Computed values

Calculations on one impact of a neutral 50 eV Ne atom on fluorinated m-HfO2(-111) (18.3 F/nm²) (incident along the normal, aimed at a point 0.1 Å from the highest Hf atom, on a line that passes 0.54 Å from F 1.8 Å above the top and 0.10 Å from Hf at the top, slab at 0 K, depths below the host's highest atom, negative above it) with r²SCAN molecular dynamics (remark: one trajectory, not a mean) yield an instantaneous slab kinetic energy (t = 0.6 fs) of 0.00 eV, an instantaneous slab kinetic energy (t = 3.6 fs) of 0.00 eV, an instantaneous slab kinetic energy (t = 6.6 fs) of 0.09 eV, an instantaneous slab kinetic energy (t = 10 fs) of 7.41 eV, an instantaneous slab kinetic energy (t = 15.1 fs) of 28.68 eV and an instantaneous slab kinetic energy (t = 20.7 fs) of 22.14 eV.
With TASK on r²SCAN geometries, we obtain for the R3m phase of InGaZnO4 with cerium impurities occupying 6.25% of the gallium lattice sites (7.7×10²⁰ per cm³) (crystal with Ga and Zn in separate layers, periodic array of neutral dopants, at the undoped r2SCAN lattice, no spin-orbit coupling) (remark: not checked against measurements; its carriers are neither clearly free nor bound) a mean energy of the second-lowest majority-spin Ce f level in the conduction band (above the valence band edge) of 3.79 eV, a bottom of the second-lowest majority-spin Ce f level in the conduction band (above the valence band edge) of 3.23 eV, a top of the second-lowest majority-spin Ce f level in the conduction band (above the valence band edge) of 4.07 eV, a filling of the second-lowest majority-spin Ce f level in the conduction band of 0.0 % and a share on Ce of the second-lowest majority-spin Ce f level in the conduction band of 93 %.
With harmonic transition-state theory on RPBE//rev-vdW-DF2, we obtain for Cl loss from SiH3Cl* to give SiH3* and Cl* on the Si-terminated (10-12) facet of TaSi2 already carrying 6.5 I adatoms per nm² (1.53 nm² cell) (remark: the surface itself rearranges; the layer rearranges into a higher form than its reference, and a lower one may exist; an adsorbed state may be short-lived; the barrier may be far too high, as the path may not begin at the reactant's lowest pose; the search may have missed a lower arrangement of the layer) a 300 °C reverse rate constant per site at unit coverages, log10(k/s⁻¹) of 6.6.
With B3LYP-D4/C-PCM with 12 explicit outer waters, we obtain for aqueous [Mo(C2H3O2)(OH)3(H2O)2] (octahedral, triplet, ligand bound by 1 carboxyl O; ligand, in any protonation state: acetate) a Mo–O(ligand carboxyl) bond distance (mean) of 2.067 Å, an average molybdenum–hydroxide bond distance of 1.951 Å, a Mo–water bond distance (avg.) of 2.232 Å, a number of hydrogen bonds accepted from the solute by outer-shell water molecules of 6 and a total number of HBs accepted from the outer solvating waters of 6.
With rev-vdW-DF2 on r²SCAN+rVV10 geometries, we obtain for one H atom on unsupported pristine monolayer MoS2 in the 1H phase (where it lands) a total magnetization of 1 μB.
Calculations on an O atom (bonded to 4 In; 3.28 Å from the defect) at an O vacancy with one H 3.3 Å away (charge -1; as H on metal; the missing O was bonded to 3 In; the metals nearest to the vacant site are In at 1.4 Å, In at 1.9 Å, In at 2.3 Å, In at 3.1 Å and In at 3.8 Å) in non-crystalline In2O3 with r2SCAN (remark: such values missed their lab check; a learned potential made the glass; metals trap two of the electrons, and in HSE06 such forms are almost never as stable as charge +1) yield a nuclear quadrupole coupling constant C_Q of ¹⁷O of 3.87 MHz and a quadrupolar asymmetry parameter ηQ of 0.66.
Calculations on the aqueous cleavage of the Si-O bond of SiF-O at a corner of the cube Si8O12, whose other corners bear H (a cluster model of SiO2) by F⁻ (3 further explicit waters, etchant at 1 mol/L, associative path) with ωB97M-V/C-PCM//B3LYP-D4 (remark: this method missed its lab check; the change with temperature is unreliable) yield a log₁₀(k_TST/s⁻¹) per bond (80 °C, [etchant] = 1 M) of 1.7.
Calculations on Cl substituting for Al at the coincidence interface of Al-terminated θ-CuAl2(001) with Ta-terminated WC-type TaN(0001) (one solute atom per 1.08 nm², matched at 3:15 surface cells, rotated by 15°, TaN strained by 0.1% and -3.7%) with PBEsol (remark: the same calculation in r2SCAN missed its lab check; an idealized interface, with no sites tried inside the TaN; the fracture surfaces are metastable; the conductor would break within itself first) yield a Rice-Wang change in cleavage work per impurity atom (negative when embrittling), impurity left on the CuAl2 side of the cleaved interface of -2.49 eV.
Calculations on TiCl4 + HBr → TiBrCl3 + HCl (gas-phase protonolysis) with PBE0-D3(BJ)//ωB97X-D3(BJ) (remark: the same calculation in ωB97M-V missed its lab check on activation energies) yield an activation enthalpy at 298 K relative to the separated reactants on the singlet surface of 41.4 kJ mol⁻¹.
Calculations on an In atom (bonded to 4 O; 2.62 Å from the defect) at interstitial H (charge +1; as a hydroxyl; nearest metals Ga at 2.5 Å, In at 2.6 Å, In at 2.7 Å, Ga at 2.9 Å and Zn at 3.0 Å) in amorphous In-Ga-Zn oxide (In:Ga:Zn = 1:1:2) with r2SCAN (remark: not checked against measurements; a learned potential made the glass; without the cell's charged background, about 0.2 eV higher per unit of positive charge; with the core hole its sign may differ) yield an initial-state chemical shift of the In 1s binding energy from its mean in the defect-free film of 0.71 eV and an initial-state In 1s core-level binding energy shift relative to the same atom in the defect-free structure of 0.27 eV.
With harmonic transition-state theory on RPBE//rev-vdW-DF2, we obtain for the reaction Rh(hfac)(CO)2* → Rh(hfac)(CO)* + CO* on Rh(111) precovered with 5.7 CO per nm² (1.57 nm² cell, hfac: hexafluoroacetylacetonate) (remark: may be too fast, as any rise to the separated fragments isn't counted; the reactant is unbound in this method, so this means little) a 200 °C forward rate constant, log10(k/s⁻¹) of 13.0, a 300 °C forward rate constant, log10(k/s⁻¹) of 13.1 and a 400 °C forward rate constant, log10(k/s⁻¹) of 13.1.
With r2SCAN, we obtain for an O atom (bonded to 3 In and 1 Zn; 2.47 Å from the defect) at interstitial H (charge -1; as H on metal; nearest metals Zn at 1.7 Å, In at 1.9 Å, In at 2.2 Å, In at 2.8 Å and In at 3.2 Å) in a-In–Ga–Zn–O with cation ratio In:Ga:Zn = 3:1:2 (remark: not checked against measurements; a learned potential made the glass; usually not the lowest form at this charge; without the cell's charged background, about 0.2 eV higher per unit of positive charge; with the core hole its sign may differ) an initial-state chemical shift of the O 1s binding energy from its mean in the defect-free film of -0.15 eV and an initial-state O 1s core-level binding energy shift relative to the same atom in the defect-free structure of -0.37 eV.
With HSE06, we obtain for C on O's site next to interstitial Li in alpha-quartz SiO2 (P3221) (in its lowest form at each charge) (remark: not checked against measurements) a ΔE^f (q = -1, EF = Ev, hydrostatic, ΔV/V0 = -1.5%) of 40 meV, a ΔE^f (q = -1, EF = Ev, hydrostatic, ΔV/V0 = +1.5%) of -36 meV, a formation energy at -2% (001) biaxial strain relative to the unstrained crystal, charge state -1, Fermi level at the valence band maximum of 102 meV, a formation energy at +2% (001) biaxial strain relative to the unstrained crystal, charge state -1, Fermi level at the valence band maximum of -98 meV, a ΔE_form (-1% strain, uniaxial stress ∥ [100], q = -1, EF at VBM, most stable orientation) of 4 meV and a ΔE_form (+1% strain, uniaxial stress ∥ [100], q = -1, EF at VBM, most stable orientation) of -55 meV.
With RPBE, we obtain for diffusion of the pair of substitutional Nb and a vacancy on Al sites in bulk L12 Al3Sc (remark: not checked against measurements) a migration barrier Em of 1.34 eV.
Calculations on the reaction AlCpCl* → AlCl* + (Cp)* on Al-terminated Ni2Al3(10-11) with harmonic transition-state theory on RPBE//rev-vdW-DF2 (remark: the saddle has no imaginary mode on a rigid slab) yield a 200 °C forward rate constant, log10(k/s⁻¹) of 9.5, a 300 °C forward rate constant, log10(k/s⁻¹) of 10.3, a 400 °C forward rate constant, log10(k/s⁻¹) of 10.9 and a 300 °C reverse rate constant per site at unit coverages, log10(k/s⁻¹) of 2.2.
With r2SCAN, we obtain for O interstitial defect in the vicinity of the monoclinic HfO2(001)/a-SiO2 interface (0.3 Å into the monoclinic HfO2 from interface 2, bonded to 2 Si at charge +2, bonded to 2 Si at charge -2) (remark: one site in one model; the defect moves or rebonds away from this site; its depth differs with its charge; the same calculation in HSE06 missed its lab check) a height of the +2/+1 charge-state transition level above the valence band maximum of monoclinic HfO2 of 0.24 eV and a height of the +1/0 charge-state transition level above the valence band maximum of monoclinic HfO2 of 0.70 eV.